| Formula | Symmetry | Theory | Result |
|---|---|---|---|
| ZrPd$_4$Zn$_3$ | R$\bar{3}$m, no. 166 | r2SCAN meta-GGA | Zr 4d orbital occupancy per atom 3.0; centre of gravity of the occupied Zr 4d states with respect to the Fermi energy -3.11 eV; Pd 4d orbital occupancy per atom 9.4; centre of gravity of the occupied Pd 4d states with respect to the Fermi energy -3.51 eV; Zn 3d orbital occupancy per atom 10; centre of gravity of the occupied Zn 3d states with respect to the Fermi energy -7.43 eV |
| SrCaFeNbO6 | F-43m | r2SCAN+U | maximum sphere-projected spin moment 4.00 μ_B |
| Y$_4$RhSb | P2$_1$/m, no. 11 | r2SCAN meta-GGA | E$_{form}$ -0.76 eV/atom |
| Ti6Bi2N | P-3m1 | r2SCAN meta-GGA | E$_{form}$ -0.59 eV/atom |
| Y$_3$VB$_7$ | Cmcm, no. 63 | r2SCAN meta-GGA | second-order elastic constant C$_{44}$ 163 GPa; second-order elastic constant C$_{55}$ 170 GPa; second-order elastic constant C$_{66}$ 152 GPa |
| SrLa$_3$Ni | Pm$\bar{3}$m, no. 221 | r2SCAN meta-GGA | avg. Bader charge (Sr) 0.84 e; avg. Bader charge (La) 0.35 e; avg. Bader charge (Ni) -1.90 e |
| Rb$_2$TlNpS$_4$ | P2/m, no. 10 | r2SCAN+rVV10 | calculated smallest direct gap 0.61 eV; calculated band gap with SOC 0.53 eV |
| CaScP | I4/mmm | r2SCAN meta-GGA | average Bader volume of Ca 15.0 Å3; average Bader volume of Sc 16.4 Å3; average Bader volume of P 35.7 Å3 |